Calculated properties

GGA-PBEsol predicts that an ultrathin sheet of HfSn2S6 has an electron affinity χ of 5.61 eV.
PET-OMat-S (machine-learned potential) gives ZnMg2S3 in P3m1, no. 156 a cell volume per atom of 22.1 A^3/atom.
GGA-PBEsol predicts that Ca3Hg3As2Sb in P-62m, no. 189 (remark: doubtful) has an electronic density of states near the Fermi level (within about 0.2 eV) of 0.296 states/eV per atom.
r²SCAN+D3(BJ) predicts that SiI3 (hexaiododisilane) in R-3, no. 148 has a second-order elastic constant C13 of 2.36 GPa, a second-order elastic constant C33 of 16.23 GPa, a second-order elastic constant C44 of 3.26 GPa and a Voigt-Reuss-Hill Poisson ratio ν_VRH of 0.228.
MACE-MPA-0+D3(BJ) (machine-learned potential) gives hydrogen bromide phase III (ε_biax = -1.2% in the (001) plane) (remark: doubtful: it relaxed to a cell whose proportions differ from the given one's by over 8%) a total energy per atom referenced to zero strain of 0.119 meV per atom and an average of the two in-plane principal stresses (tension taken as positive) of -0.068 GPa.
DFT-LDA predicts that NaFeHfTe4 in Cm has an electronic density of states near the Fermi level (within about 0.2 eV) of 0.898 states/eV per atom, a spin polarization near the Fermi level of -51.20 % and a largest local magnetic moment (spin contribution) of 1.505 Bohr magnetons.
PBEsol+D3 gives AsOF in Cc, no. 9 (ε_biax = +2% in the (100) plane) a harmonic average of the effective mass of holes over crystal directions of 1.661 m₀.
GGA-PBEsol predicts that SnGa4S7 in Pc, no. 7 has a conduction-band effective mass of 0.35 m₀.
MACE-MPA-0 (machine-learned potential) predicts that FeCo3Al2 in P4/mmm (-0.5% uniaxial strain along [001]) has a total energy per atom referenced to zero strain of 0.177 meV per atom and a uniaxial stress (tension positive) of -0.978 GPa.
HSE predicts that Ba4Sr3MgGe4 in Pm (+1.5% biaxial strain in the (001) plane) has a longest Ge bond length in the first coordination shell of 3.854 Å and a strain perpendicular to the (001) plane of -1.530 %.
PBEsol+SOC gives VZnGa in P63/mmc, no. 194 (pressure: 6 GPa) an electronic density of states near the Fermi level (within about 0.2 eV) of 0.607 states/eV per atom, a largest local magnetic moment (spin contribution) of 0.896 Bohr magnetons and a magnitude of the largest atomic orbital magnetic moment of 0.012 Bohr magnetons.
PBEsol+DMFT predicts that MgNb2C in R3m, no. 160 has a largest local d moment surviving at long times in the paramagnet of 0.092 Bohr magnetons, a maximum instantaneous local moment of a d shell of 1.720 Bohr magnetons and a quasiparticle mass renormalization of 1.095.
vdW-DF-C09 gives In6Te2S in C2/m (remark: doubtful: it includes the strain energy of another functional's geometry) a formation energy from the elements of -0.26 eV atom⁻¹.
HSE predicts that BaF2 (barium fluoride) in P4/nmm, no. 129 (uniaxially strained by -1.5% along [110], zero transverse strain) has an average nearest-neighbor distance ⟨dNN⟩ of 2.602 Å, a smallest first-neighbour distance of barium of 2.587 Å and a longest Ba bond length in the first coordination shell of 2.984 Å.
r²SCAN predicts that Zr5In2Ge in I4/mmm, no. 139 has a formation energy from the elements of -0.42 eV atom⁻¹.
GGA-PBEsol predicts that Y2NiAl4Si2 in I4/mmm, no. 139 has a cell volume per atom of 17.6 A^3/atom.